First-principles data

## cesium oxide Cs<sub>2</sub>O<sub>2</sub> (Immm, No. 71), interstitial H atom (H<sub>i</sub>)
the study of a defect (r2SCAN+rVV10, against HSE06's band edges) results
defect formation energy at mid-gap under the most favorable growth conditions: 0.29 eV
formation energy of H_i⁺ at the VBM: 0.39 eV